wurtzite OZn (space group No. 186), sulfur dopant on an oxygen site, charge +1, spin 1/2, about C1 symmetry, nucleus: Zn with 3 O at 1.93 to 1.94 Å and 1 S at 2.28 Å, 2.28 Å from the atom with the most spin, the higher in isotropic coupling's size of 2 such | DD-PBE0 on HSE06 geometries (remark: this charge is never the stable one; not fully relaxed; probably depends on the cell's size; sensitive to the k-mesh; the isotropic part lacks core polarization) | ⁶⁷Zn isotropic hyperfine interaction A_iso -25.5 MHz | axial component (A∥ − A_iso)/2 of the ⁶⁷Zn hyperfine tensor 4.56 MHz